First-principles data

Crystal & Symmetry & System & Functional & Conduction-band effective mass [m0] \\
\hline
AlGa2N2P & Imm2 & - & r2SCAN & 0.18 \\
C3H5N9 & P-1 & biaxially strained by -1.5% in the (001) plane & HSEsol & 2.03 \\
CdAl4Sb4Se & R3m & under uniaxial strain of +2.4% in the [11-20] direction, other dimensions fixed & PBEsol & 0.09 \\
delafossite ScCuO2 & R-3m & - & LDA & 0.70 \\